DFT results

Ti3VMo2Ru2N4 (space group C2) by DFT-LDA (remark: doubtful: it includes the strain energy of another functional's geometry) => E_mix (ref. Ti2MoRuN2 and V2MoRuN2, both Imm2) 4.715 meV atom⁻¹